compound; case; functional; remark; TS energy shift, covered minus clean surface, gas-referenced [eV]
the reaction Ru(chd)(CO)3* → Ru(CO)3* + chd* on Ru(0001) precovered with 3.8 CO per nm²; 1.59 nm² cell, chd: 1,3-cyclohexadiene; optB88-vdW//rev-vdW-DF2; "the same calculation in rev-vdW-DF2 missed its lab check on clean surfaces' barriers; only an estimate, as no saddle converged; the clean surface's value is doubtful"; 0.06